Formula & Symmetry & Case & Theory & E$_{vac}$ − E$_F$ [eV] \\
\hline
Al$_3$CuRu & I4mm & (1 1 0) slab, 6.6 Å film & MVS & 4.6 \\
SnAu & Pm-3m & (110) surface, 14.8 Å film & DFT-r2SCAN & 4.4 \\
CoNiSn4 & R-3m & (11-20) surface, 4.3 Å film & DFT-PBEsol & 4.4 \\
GeNi$_3$ & Pmmn & (0 0 1) slab, 8.6 Å film & DFT (LDA) & 5.0 \\
Pd3AuSn6 & R-3m & (11-20) surface, 4.4 Å film & r2SCAN+SOC & 4.4 \\
GeSnTe$_3$ & P$\bar{3}$1m & ultrathin sheet, 3 layers & HISS & 5.1 \\
SrNiSi2 & R-3m & (10-10) surface, 6.7 Å film & DFT (LDA) & 3.8 \\
Al$_3$IrLa & - & (100)-oriented film, about 9 Å thick, with In for the outermost Al & DFT-r2SCAN & 3.9 \\